DFT results

r²SCAN run on Ir7Ga (space group Fm-3m), Zn substituting for Ga, 1 in 4 finished: substitution energy = 0.3 eV
r2SCAN+D3(BJ)-ATM run on B1 ZrC, substitutional Ca impurity at the Zr site (Ca(Zr)), 1 in every 16 substituted finished: substitution energy = 4.4 eV
r²SCAN run on NbVO5 (space group Pnma), substitutional Ir impurity at the Nb site (Ir(Nb)), 1 in every 4 substituted finished: substitution energy = 8.3 eV
HSE run on Zn2BiSbO6 (space group R-3), substitutional F impurity at the O site (F(O)), 1 in every 18 substituted finished: substitution energy = 0.3 eV
r²SCAN run on chalcopyrite ZnSnAs2, substitutional Hf impurity at the Sn site (Hf(Sn)), 1 in every 8 substituted finished: substitution energy = -0.6 eV
optB88-vdW run on Mg4IrZn (space group I4/m), Rh substituting for Ir, 1 in 10 (remark: doubtful: it includes the strain energy of another functional's geometry) finished: substitution energy = 0.3 eV
PET-OMat-S (machine-learned potential) run on MnFe2Al (space group I4/mmm), substitutional Cd impurity at the Mn site (Cd(Mn)), 1 in every 8 substituted finished: substitution energy = 2.2 eV
r2SCAN+D3(BJ)-ATM run on SrTa4O11 (space group P6_322), substitutional Zr impurity at the Ta site (Zr(Ta)) (site 2 of 2), 1 in every 8 substituted finished: substitution energy = 1.3 eV